Calculated properties

decomposition of surface-bound IrO$_2$ to surface-bound IrO and oxygen adatom on Ir(100)
functional: optB88-vdW//rev-vdW-DF2
remark: the same calculation in rev-vdW-DF2 missed its lab check
E$_{TS}$ − E$_{IS}$, with the adsorbed reactant as initial state: 0.40 eV

gas-phase reaction Ga(C$_2$H$_5$)$_3$ + PH$_3$ → Ga(C$_2$H$_5$)$_2$(PH$_2$) + C$_2$H$_6$
functional: transition-state theory with Eckart tunneling on ωB97M-V//ωB97X-D3(BJ)
remark: this method missed its lab check on rates
log₁₀ of the second-order rate constant (cm³ molecule⁻¹ s⁻¹) in the infinite-pressure limit at 100 °C: -28.4
log₁₀ of the second-order rate constant (cm³ molecule⁻¹ s⁻¹) in the infinite-pressure limit at 200 °C: -25.4
log₁₀ of the second-order rate constant (cm³ molecule⁻¹ s⁻¹) in the infinite-pressure limit at 300 °C: -23.3
log₁₀ of the second-order rate constant (cm³ molecule⁻¹ s⁻¹) in the infinite-pressure limit at 400 °C: -21.8

monoclinic hafnium oxide (P2$_1$/c, monoclinic), complex formed by magnesium at the hafnium position and tungsten at the hafnium position (Mg$_\text{Hf}$–W$_\text{Hf}$), energetically preferred configuration in each charge state
functional: DFT (r2SCAN)
remark: not checked against measurements
relaxation volume ΔV$_{rel}$ of the -1 charge state, Fermi energy at the valence band edge: -3.3 Å^3
defect relaxation volume in charge state -1 at E$_F$ = E$_{CBM}$: -4.2 Å^3

transition state of the gas-phase protolysis Ni(Me-amd)2 + HI → Ni(Me-amd)I + HMe-amd, singlet path, step 2 of 2; HMe-amd: N,N'-dimethylacetamidine, Me-amd: N,N'-dimethylacetamidinate
functional: ωB97X-D3(BJ)
remark: spin-contaminated
r_H–N (bond formed during the reaction): 1.03 Å
bond order (Mayer) of the H–N bond formed on going from reactants to products: 0.86